beta-gallium oxide, Hf–vacancy complex (HfGa–VO) by PBE0 (remark: at or just beyond a band edge in HSE06) → (+1/0) donor level above the valence band 4.69 eV, (+1/0) donor level below the conduction band 0.22 eV
antiperovskite Ca₃BiN, O-for-Bi substitution (OBi) by HSE06 → (+1/0) donor level above the valence band 0.57 eV, (+1/0) donor level below the conduction band 0.48 eV
SrCaNF (space group R3m), Co on Ca's site by r²SCAN with HSE06 band edges → (+3/+2) triple donor level above the valence band 0.47 eV
CoAsS (space group Pmn21), Cl on S's site by HSE06 (remark: further charges may be stable) → (+1/0) donor level above the valence band 0.45 eV, (+1/0) donor level below the conduction band 0.37 eV
MgScGaO₄ (space group Imma), vanadium-for-Mg substitution by r²SCAN with HSE06 band edges → (+3/+2) triple donor level above the valence band 0.96 eV, (+3/+2) triple donor level below the conduction band 3.82 eV, (+2/+1) double donor level above the valence band 2.19 eV, (+2/+1) double donor level below the conduction band 2.58 eV, (+1/0) donor level above the valence band 3.65 eV, (+1/0) donor level below the conduction band 1.13 eV
Zn₃BeTe₄ (space group P4̄3m), Zn monovacancy (VZn) by HSE06 (remark: further charges may be stable) → (0/−1) acceptor level above the valence band 0.21 eV, (0/−1) acceptor level below the conduction band 2.57 eV
MgBeSe₂ (space group I4̄2d), Mg interstitial (Mgᵢ) by r²SCAN with HSE06 band edges (remark: further charges may be stable) → (+2/0) transition level above the valence band 2.41 eV, (+2/0) transition level below the conduction band 1.23 eV
ScSbSe₃ (space group R3m), Te-for-Sb substitution (TeSb) by DD-RSH-CAM → (+1/−3) transition level above the valence band 0.29 eV, (+1/−3) transition level below the conduction band 0.97 eV
α-SnS (space group Pnma), interstitial S by HSE06 (remark: further charges may be stable) → (0/−2) transition level above the valence band 1.07 eV, (0/−2) transition level below the conduction band 0.11 eV
rhombohedral perovskite lanthanum aluminate, Ca–Mg complex (CaLa–MgAl) by HSE06 (remark: the host may rearrange around Ca_La–Mg_Al(+2); the host may rearrange around Ca_La–Mg_Al(+1); a level of Ca_La–Mg_Al may be missing) → (+2/+1) double donor level above the valence band 0.16 eV, (+2/+1) double donor level below the conduction band 5.30 eV
BaZr₂F₁₀ (space group C2/c), Ta-for-Zr substitution (TaZr) by r²SCAN with HSE06 band edges → (0/−1) acceptor level above the valence band 7.95 eV, (0/−1) acceptor level below the conduction band 0.34 eV
CuAu-ordered Ga2AsP (space group P-4m2), interstitial As by r²SCAN with HSE06 band edges → (+1/0) donor level above the valence band 0.67 eV, (+1/0) donor level below the conduction band 1.23 eV
Ag₂BiSbSe₄ (space group Imma), Te-for-Sb substitution (TeSb) by HSE06 (remark: further charges may be stable) → (+1/0) donor level above the valence band 0.35 eV, (+1/0) donor level below the conduction band 0.31 eV
YWB4 (space group Pbam), B vacancy, site 4h at 0.21 0.81 0.5 by DD-RSH-CAM (remark: further charges may be stable) → (+1/0) donor level above the valence band 0.12 eV, (+1/0) donor level below the conduction band 0.21 eV
lithium orthoantimonate (space group P2/c), C-for-O substitution (CO), site 4g at 0.28 0.4 0.51 by r²SCAN with HSE06 band edges → (+2/0) transition level above the valence band 2.72 eV, (+2/0) transition level below the conduction band 2.43 eV
Cu2HgSnS4 (space group I-42m), Sn on Cu's site by HSE06 (remark: further charges may be stable) → (+3/+1) transition level above the valence band 0.25 eV, (+3/+1) transition level below the conduction band 0.44 eV, (+1/0) donor level above the valence band 0.69 eV, (+1/0) donor level below the conduction band 0.00 eV
Hf₂N₂S (space group P3̄m1), Fe-for-Hf substitution (FeHf) by r²SCAN with HSE06 band edges (remark: further charges may be stable) → (0/−1) acceptor level above the valence band 0.34 eV, (−1/−2) double acceptor level below the conduction band 0.09 eV
ordered AlSb₀.₂₅As₀.₇₅ (space group P4̄3m), Sb monovacancy (VSb) by DD-RSH-CAM (remark: further charges may be stable) → (+3/+1) transition level above the valence band 0.11 eV, (+3/+1) transition level below the conduction band 1.36 eV
BaYCuTe₂Se (space group Cmcm), Te monovacancy (VTe) by HSE06 (remark: further charges may be stable) → (+2/+1) double donor level above the valence band 0.83 eV, (+2/+1) double donor level below the conduction band 0.44 eV, (+1/0) donor level above the valence band 0.94 eV, (+1/0) donor level below the conduction band 0.33 eV
AgCuAl₂S₄ (space group I4̄2m), Mn-for-Cu substitution (MnCu) by r²SCAN with HSE06 band edges → (+1/0) donor level above the valence band 2.48 eV, (+1/0) donor level below the conduction band 0.10 eV
RhSbS₃ (space group Pnma), Co-for-Rh substitution (CoRh) by HSE06 → (0/−1) acceptor level above the valence band 0.74 eV, (0/−1) acceptor level below the conduction band 0.50 eV
Y₃Au₃Sb₄ (space group I4̄3d), O-for-Sb substitution (OSb) by HSE06 → (+1/0) donor level above the valence band 0.44 eV, (+1/0) donor level below the conduction band 0.53 eV, (0/−1) acceptor level above the valence band 0.60 eV, (0/−1) acceptor level below the conduction band 0.37 eV, (−1/−2) double acceptor level above the valence band 0.79 eV, (−1/−2) double acceptor level below the conduction band 0.18 eV
Cd₂SiAs₄ (space group Pnma), H interstitial (Hᵢ) by DD-RSH-CAM → (+1/−1) transition level above the valence band 0.30 eV, (+1/−1) transition level below the conduction band 0.47 eV
CaSc₂TiO₆ (space group R3), Sc monovacancy (VSc), site 3a at 0 0 0.72 by HSE06 (remark: further charges may be stable) → (+3/+2) triple donor level above the valence band 0.56 eV
strontium selenite (space group P2₁/m), O interstitial (Oᵢ) by r²SCAN with HSE06 band edges → (+2/+1) double donor level above the valence band 0.69 eV
alpha-germanium telluride (space group R3m), Mn interstitial (Mnᵢ) by HSE06 (remark: further charges may be stable) → (+2/+1) double donor level above the valence band 0.49 eV, (+2/+1) double donor level below the conduction band 0.23 eV
Sr2CaBN3 (space group P4/mmm), N on B's site by r²SCAN with HSE06 band edges (remark: further charges may be stable) → (−1/−2) double acceptor level above the valence band 1.65 eV, (−1/−2) double acceptor level below the conduction band 0.05 eV
strontium yttrium tantalate (space group P2₁/c), W-for-Ta substitution (WTa) by r²SCAN with HSE06 band edges (remark: further charges may be stable) → (+1/0) donor level above the valence band 4.21 eV, (+1/0) donor level below the conduction band 1.27 eV, (0/−1) acceptor level above the valence band 4.70 eV, (0/−1) acceptor level below the conduction band 0.78 eV, (−1/−2) double acceptor level above the valence band 5.22 eV, (−1/−2) double acceptor level below the conduction band 0.25 eV
Cu₂TiSe₃ (space group C2/m), H interstitial (Hᵢ) by HSE06 → (+1/0) donor level above the valence band 0.55 eV, (+1/0) donor level below the conduction band 0.29 eV, (0/−1) acceptor level above the valence band 0.84 eV, (0/−1) acceptor level below the conduction band 0.00 eV
β-lithium phosphate, Cu-for-Li substitution (CuLi), site 2a at 0 0.16 0 by r²SCAN with HSE06 band edges (remark: further charges may be stable) → (+2/+1) double donor level above the valence band 0.17 eV
IrSbP (space group P21/c), S on P's site by DD-RSH-CAM (remark: further charges may be stable) → (+1/−1) transition level above the valence band 0.77 eV, (+1/−1) transition level below the conduction band 0.44 eV
CdInAsS (space group R3m), Cd vacancy by DD-RSH-CAM (remark: further charges may be stable) → (−1/−2) double acceptor level above the valence band 0.56 eV, (−1/−2) double acceptor level below the conduction band 0.53 eV